First-principles data

[MoCl$_2$(OH)$_4$]²⁻ dianion in the aqueous phase, octahedral structure, 2S + 1 = 3 by ωB97M-V/SMD//B3LYP-D4 with no outer waters => Wiberg bond order from Mo to Cl 0.50, Wiberg bond order from Mo to hydroxide 0.63